Computed values

Q: What does r2SCAN+rVV10 give for the reaction WCl5 → WCl4* + Cl* (dissociative adsorption) on TiN(100) clean surface (1.16 nm² surface cell) (remark: its electronic state is in doubt)?
A: The transition-state interatomic distance of the W–Cl bond broken in the reaction is 3.32 Å and the lower bound on the imaginary frequency of the transition state is 63 cm^-1.